ordered Mg<sub>0.25</sub>Hg<sub>0.75</sub>Se (Pm-3m, #221)
functional: r²SCAN
average volume per atom: 23.0 Å³ per atom